revTPSS gives W$_2$VN$_3$ in No. 190 (remark: doubtful: it includes the strain energy of another functional's geometry) a mixing enthalpy with respect to P$\bar{6}$m2 WN and P$\bar{6}$m2 VN of -75.37 meV per atom.
vdW-DF-cx gives WVN$_2$ in No. 189 (remark: doubtful: it includes the strain energy of another functional's geometry) a mixing enthalpy with respect to P$\bar{6}$m2 WN and P$\bar{6}$m2 VN of -95.03 meV per atom.
DFT (PBEsol) gives WV$_5$N$_6$ in No. 189 (remark: doubtful: the cell and its end members may not have kept one structure) a mixing enthalpy with respect to P$\bar{6}$m2 WN and P$\bar{6}$m2 VN of -63.76 meV per atom.